r2SCAN-D4//ωB97X-D3(BJ) predicts that the gas-phase dissociative ionization e⁻ + PMe2Ph → PMe2 + Ph⁺ + 2 e⁻ (remark: not checked against measurements) has a thermochemical threshold at 0 K of 11.51 eV.
r2SCAN-D4//ωB97X-D3(BJ) predicts that the gas-phase dissociative ionization e⁻ + InMe2(O2CH) → InMe(O2CH) + CH3⁺ + 2 e⁻ (remark: not checked against measurements) has a thermochemical threshold at 0 K of 12.64 eV.
r2SCAN-D4//ωB97X-D3(BJ) gives the gas-phase dissociative ionization e⁻ + SiF3(NEtMe) → SiF3 + NEtMe⁺ (rearranged) + 2 e⁻ (remark: not checked against measurements) a thermochemical threshold at 0 K of 9.52 eV.
r2SCAN-D4//ωB97X-D3(BJ) predicts that the gas-phase dissociative ionization e⁻ + MgH(NMe2) → MgH⁺ + NMe2 + 2 e⁻ (remark: not checked against measurements) has a thermochemical threshold at 0 K of 9.71 eV.
ωB97M-V//ωB97X-D3(BJ) gives the gas-phase dissociative ionization e⁻ + W(CO)5(OH2) → W(CO)5 + H2O⁺ + 2 e⁻ (remark: not checked against measurements) a thermochemical threshold at 0 K of 13.37 eV.
PBE0-D3(BJ)//ωB97X-D3(BJ) gives electron-impact cracking of AlCl3(AsH3) gas to AlCl3⁺ + AsH3 + 2e⁻ (remark: not checked against measurements) a thermochemical threshold at 0 K of 11.91 eV.
r2SCAN-D4//ωB97X-D3(BJ) gives the ion-pair process [GaF3]2(g) + e⁻ → GaF3⁺(g) + GaF3⁻(g) + e⁻ (remark: not checked against measurements) a thermochemical threshold at 0 K of 13.35 eV.
r2SCAN-D4//ωB97X-D3(BJ) predicts that electron-impact cracking of SiH3(NC4H8) gas to SiH3⁺ + NC4H8 + 2e⁻ (ligand: pyrrolidino) (remark: not checked against measurements) has a thermochemical threshold at 0 K of 11.73 eV.
ωB97M-V//ωB97X-D3(BJ) predicts that the gas-phase dissociative electron attachment e⁻ + PH2(NHtBu) → PH2 + NHtBu⁻ (remark: not checked against measurements) has a thermochemical threshold at 0 K of 2.36 eV.
ωB97M-V//ωB97X-D3(BJ) gives the gas-phase dissociative electron attachment e⁻ + ZrCp2Me2 → ZrCpMe2⁻ + Cp (remark: not checked against measurements; a ground state's spin is unsure) a thermochemical threshold at 0 K of 4.05 eV.
ωB97M-V//ωB97X-D3(BJ) gives the gas-phase dissociative ionization e⁻ + RuF2(NH2) → RuF(NH2) + F⁺ + 2 e⁻ (remark: not checked against measurements; a ground state's spin is unsure) a thermochemical threshold at 0 K of 21.41 eV.
PBE0-D3(BJ)//ωB97X-D3(BJ) gives the gas-phase dissociative electron attachment e⁻ + BCl(OEt) → B(OEt)⁻ (as loosely held pieces) + Cl (remark: not checked against measurements) a thermochemical threshold at 0 K of 2.58 eV.